{"formula": "3C-SiC", "sg": "F-43m", "measured": "formation enthalpy -65.3 kJ/mol (cubic, beta, 298.15 K)", "xc": "revPBE", "remark": "doubtful: it includes the strain energy of another functional's geometry", "heat of formation [eV atom⁻¹]": -0.23}